{"compound": "lone Ti atom on a substrate-free pristine 1T-TiS2 single layer", "system": "at the transition state for passing through", "method": "r2SCAN+rVV10", "remark": "the spin state depends on the k-mesh", "local magnetic moment on the Ti atom from Hirshfeld partitioning [μB]": 0.68, "net magnetic moment (spin) [μB]": 1}